NbAu2 (P6/mmm, #191); PBEsol+SOC; electronic DOS in a window of about ±0.2 eV centered on the Fermi energy 0.322 states/eV per atom; mean carrier speed at the Fermi energy 6.037 10⁵ m/s
TlAu2Sb (Pm); HSE06; electronic DOS in a window of about ±0.2 eV centered on the Fermi energy 0.312 states/eV per atom
Ta3NbMo2 (P4/mmm); MS-PBEl; electronic DOS in a window of about ±0.2 eV centered on the Fermi energy 0.929 states/eV per atom
Zr2N (P42/mnm, #136), lattice fixed to that of Ti2N; r²SCAN; electronic DOS in a window of about ±0.2 eV centered on the Fermi energy 0.502 states/eV per atom; Drude ħω_p (rms average over x, y and z) 5.612 eV; intraband plasma energy for polarisation parallel to the basal plane 4.992 eV; unscreened plasma frequency along c 6.681 eV; orientation-averaged ρλ product 8.862 10⁻¹⁶ Ω m²; ρλ perpendicular to the c-axis 10.96 10⁻¹⁶ Ω m²
YTaAs (I4/mmm, #139), +2.25% equibiaxial strain in (001); optB88-vdW; electronic DOS in a window of about ±0.2 eV centered on the Fermi energy 0.662 states/eV per atom; E_strained − E_unstrained 15.37 meV per atom; mean biaxial stress (tension positive) 5.102 GPa
LaCuTe (P4/nmm, #129); PBEsol; electronic DOS in a window of about ±0.2 eV centered on the Fermi energy 0.157 states/eV per atom
Co4Ti3Al (Im-3m), on the lattice of Co4Ti3Fe; WC; electronic DOS in a window of about ±0.2 eV centered on the Fermi energy 0.795 states/eV per atom; spin polarization P close to the Fermi level 35.46 %; largest atomic spin magnetic moment 0.714 μ_B
MnP-type NiSi (Pnma), +2% uniaxial strain along [100]; HSE12; electronic DOS in a window of about ±0.2 eV centered on the Fermi energy 0.221 states/eV per atom; E_strained − E_unstrained 1.355 meV per atom; applied uniaxial stress (σ > 0 for tension) 1.517 GPa
HfMoN2 (Pnnm, #58); r²SCAN; electronic DOS in a window of about ±0.2 eV centered on the Fermi energy 0.431 states/eV per atom
FeIrSi2 (P4/mmm, #123); PBEsol; electronic DOS in a window of about ±0.2 eV centered on the Fermi energy 0.428 states/eV per atom; mean carrier speed at the Fermi energy 5.266 10⁵ m/s; GH 93.23 GPa; E_Hill 249.8 GPa; single-crystal elastic constant C11 348.9 GPa; single-crystal elastic constant C12 205.9 GPa
ZrRuRhGa (F-43m, #216); PBEsol; electronic DOS in a window of about ±0.2 eV centered on the Fermi energy 0.100 states/eV per atom
Ru2TiCN2 (I4/mmm); LDA; electronic DOS in a window of about ±0.2 eV centered on the Fermi energy 1.103 states/eV per atom